At the r2SCAN ΔSCF on r2SCAN+rVV10 geometries level, a surface Si atom (bonded to 3 Si, and to Cl of the adsorbate; 0.3 Å below the adsorbate-free surface's top heavy atom) beside reacted SiH3Cl (split into SiH3 (on Si) and Cl (on Si)) on pristine p(2×2)-reconstructed Si(100) with buckled dimers (surface concentration Γ = 0.85 nm⁻²) (remark: its lab check passed, but had no case like this; other products may be lower) shows a core-level Si 2p3/2 binding energy (from the vacuum level of the adsorbate-free surface, calibrated to one measured line) of 105.06 eV, a core-level Si 2p3/2 binding-energy shift (relative to the substrate's own line) of 0.82 eV, an initial-state part of the Si 2p3/2 shift (relative to the substrate's own line) of 0.61 eV and a final-state (screening) part of the Si 2p3/2 shift (relative to the substrate's own line) of 0.21 eV.
At the r2SCAN ΔSCF on r2SCAN+rVV10 geometries level, a surface Si atom (bonded to 4 O, and to O of the adsorbate; 1.5 Å below the adsorbate-free surface's top heavy atom) beside intact adsorbed SiMe3(OEt) on dried amorphous SiO2, with strained, exposed Si and 1.4 free OH per nm² (coverage 0.69 per nm²) (remark: its lab check passed, but had no case like this; one small patch, and a learned potential made the glass; the surface is metastable, as it has a lower form) shows a core-level Si 2p3/2 binding energy (from the vacuum level of the adsorbate-free surface, calibrated to one measured line) of 109.33 eV, a core-level Si 2p3/2 binding-energy shift (relative to the substrate's own line) of 0.52 eV, an initial-state part of the Si 2p3/2 shift (relative to the substrate's own line) of 0.81 eV and a final-state (screening) part of the Si 2p3/2 shift (relative to the substrate's own line) of -0.29 eV.